With CCSD(T)//ωB97X-D3(BJ), we obtain for the gas-phase dissociative ionization e⁻ + As(SH) → As⁺ + SH + 2 e⁻ (remark: not checked against measurements; an atom's spin-orbit lowering may be too small) a thermochemical threshold energy at 0 K of 12.14 eV.
With B2GP-PLYP-D3(BJ)//ωB97X-D3(BJ), we obtain for the gas-phase dissociative electron attachment e⁻ + VCl3(NMe2) → VCl2(NMe2) + Cl⁻ (remark: not checked against measurements; spin-contaminated) a thermochemical threshold energy at 0 K of -0.61 eV.